[HSE06 on r2SCAN geometries] a-InGaZnO4, In atom (bonded to 6 O; 2.68 Å from the defect) at interstitial H (charge -1; as a hydroxyl; nearest metals Zn at 2.2 Å, Zn at 2.3 Å, Ga at 2.4 Å, In at 2.7 Å and In at 3.0 Å) (remark: such values missed their lab check, which had only other elements; a learned potential made the glass; it may ionize in a larger cell; metals trap two of the electrons, and in HSE06 such forms are almost never as stable as charge +1; includes a lasting rearrangement of the glass): quadrupole coupling C_Q of ¹¹⁵In = -235 MHz